formula & functional & interfacial energy [J m-2] \\
\hline
α-Ga$_2$O$_3$(0001) with a PdSb overlayer & r²SCAN & 1.59 \\
GaP(100) with a W overlayer & r²SCAN & 1.91 \\